DFT results

DFT (r2SCAN) run on Cd2Pb3O8 (C2/m, no. 12) finished: volume per atom = 15 Å³ per atom
r2SCAN+rVV10 run on Bi3Mg6Sb (Cmc21, no. 36) finished: Vzz(Sb) = -7.54 ×10²¹ V/m², asymmetry parameter η of the Sb EFG tensor = 0.24, absolute value of eQV_zz/h at the antimony nucleus = 99.0 MHz, highest Sb NQR frequency = 29.4 MHz
DFT (r2SCAN) run on GaCa2SbO6 (P21/c, no. 14) finished: mh at 2° to [100] = 2.4 m_e, hole effective mass at 2° from the c* axis = 3.1 m_e, hole effective mass along the b axis = 3.2 m_e
DFT (r2SCAN) run on YCoRuP2 (I-4m2) finished: abs. cross section per particle volume (small sphere in water, 400–700 nm) = 16 μm²/μm³, abs. cross section per particle volume (small sphere in water, 700–1350 nm) = 5.6 μm²/μm³
DFT (r2SCAN) run on Al3Ga2Sr (C2/m, no. 12) finished: abs. cross section per particle volume (small sphere in water, 400–700 nm) = 9.2 μm²/μm³, abs. cross section per particle volume (small sphere in water, 700–1350 nm) = 3.3 μm²/μm³
r2SCAN+rVV10 shifted to the HSE06 gap run on TcCs2Cl5F (I4mm, no. 107) finished: refractive index for 589 nm light polarised normal to the c axis = 1.87, n (E ∥ c, λ = 589 nm) = 1.78
DFT (r2SCAN) run on Co2ScYGe2 (P-3m1, no. 164) finished: plasma energy ħω_p = 3.71 eV, r.m.s. Fermi speed = 5.02 ×10⁵ m/s, ρλ = 18.8 ×10⁻¹⁶ Ω m², smallest intraband plasma frequency = 3.12 eV, maximum plasma frequency = 3.97 eV, ρλ product along the best axis = 16.0 ×10⁻¹⁶ Ω m²
r2SCAN+rVV10 run on C17H18ClNO (P-1, no. 2) finished: energy offset between the first and second valence bands = 0.17 eV
r2SCAN+rVV10 run on C23H32O6 (P1) finished: formation energy from the elements = -0.3 eV atom⁻¹
DFT (r2SCAN) run on AlCuPdZr (P63mc, no. 186) finished: Vzz(Al) = 3.81 ×10²¹ V/m², asymmetry parameter η of the Al EFG tensor = 0.00, absolute value of eQV_zz/h at the aluminum nucleus = 13.5 MHz, highest Al NQR frequency = 4.05 MHz
r2SCAN+U run on V2P2O7 (C2/m, no. 12) finished: volume per atom = 11 Å³ per atom
DFT (r2SCAN) run on PaVO5 (C2/c) finished: hull distance = 0.0 meV per atom, cohesive energy (E_coh) = 6.78 eV atom⁻¹, density = 5.04 g/cm^3, formation energy E_f calculated with spin–orbit coupling (SOC) = -3.193 eV atom⁻¹